DFT-PBE run on Ba2SrZrTi2O9 (P-3m1) (remark: doubtful: it includes the strain energy of another functional's geometry) finished: energy of mixing from Ba3ZrTi2O9 and Sr3ZrTi2O9 in the P-3m1 structure = 1.804 meV/atom